{"compound": "Hg3STe2", "space_group": "No. 119", "system": "(100) surface plane, d_slab = 4.5 Å", "method": "DFT (r2SCAN)", "ionization energy [eV]": 5.23}